DFT results

Within ωB97M-V//ωB97X-D3(BJ), gaseous ZnEt2(OH2) (name: aquadiethylzinc) (remark: not checked against measurements; the ion is at best metastable; a dipole-bound anion wouldn't show in this basis) is found to have an EA_ad (anion is a loosely bound fragment complex) of -0.38 eV.
gaseous N2O (name: nitrous oxide) was studied in B2GP-PLYP-D3(BJ)//ωB97X-D3(BJ) (remark: the ion is at best metastable), where its adiabatic electron affinity Eea equals -0.23 eV.
Within ωB97M-V//ωB97X-D3(BJ), gaseous nPr (name: propyl radical) (remark: the ion is at best metastable) is found to have an adiabatic electron affinity Eea of -0.07 eV.
Within CCSD(T)//ωB97X-D3(BJ), gaseous ZrFCl2 (name: dichlorofluorozirconium) (remark: not checked against measurements; a ground state's spin is unsure) is found to have an adiabatic electron affinity Eea of 1.36 eV and an anion vertical detachment energy of 1.44 eV.